Calculated properties

We ran MACE-MPA-0 (machine-learned potential) on LuTiAl6 (P4/mmm) and found that its lowest zone-center optical phonon frequency (negative if imaginary) is 123.7 cm^-1.
We ran r2SCAN on tetragonal BaMg2PtAu (I4mm) and found that its product of resistivity and electron mean free path along the c direction is 14.26 10⁻¹⁶ Ω m².
When tetragonal TaNi6Sn (P4/mmm) is calculated with HSE06 (remark: doubtful: it includes the strain energy of another functional's geometry), the formation enthalpy is -0.24 eV per atom.
We ran SCAN on γ-MgH2 (input symmetry: Pca21, No. 29) and found that its theoretical lowest direct band-gap energy E_dir is 4.409 eV.